Crystal; Symmetry; Method; Remark; Result
Sc2Te3; R-3c; PBEsol; without LO-TO splitting; highest Γ-point phonon frequency 267 cm^-1
In5ZnZr4; P4/mmm; rev-vdW-DF2; doubtful: it includes the strain energy of another functional's geometry; formation energy from the elements -0.22 eV/atom
OScSe; P-1; WC; doubtful: it includes the strain energy of another functional's geometry; formation energy from the elements -2.33 eV/atom
HHoTe; P-6m2; PET-OMat-S (machine-learned potential); not the ground state; "elastic constant C44 62.36 GPa; Poisson's ratio (Voigt–Reuss–Hill average) 0.212; polycrystalline longitudinal sound velocity 4.035 km s⁻¹; vt (polycrystal) 2.439 km s⁻¹; θD from elastic constants 299.6 K"